Calculated properties

According to PBEsol+DMFT, Hf2Ni2Sn (space group P42/mnm) has a largest lasting magnetic moment of any d shell in the paramagnetic regime of 0.023 μB, a largest instantaneous d-shell magnetic moment of 1.029 μB and a mass enhancement factor of 1.087. According to PBEsol+DMFT, a (0001) film of V3Ru2Fe2 (about 12 Å thick (on the ordered crystal's own axes), with Ni for the outermost Fe) has a largest lasting magnetic moment of any d shell in the paramagnetic regime of 0.629 μB, a largest instantaneous d-shell magnetic moment of 1.924 μB and a mass enhancement factor of 1.423. According to PBEsol+DMFT, a (10$\bar{1}$0) slab of Pd$_2$NiSb$_6$ (space group P$\bar{3}$1m) (11.4 Å thick) has a largest lasting magnetic moment of any d shell in the paramagnetic regime of 0.040 μB, a largest instantaneous d-shell magnetic moment of 0.982 μB and a mass enhancement factor of 1.031. At the PBEsol+DMFT level, a neutral missing Ir atom in TiIrAl$_3$ (space group Pm$\bar{3}$m) (30-atom simulation cell) shows a largest lasting magnetic moment of any d shell in the paramagnetic regime of 0.616 μB and a largest instantaneous d-shell magnetic moment of 1.762 μB.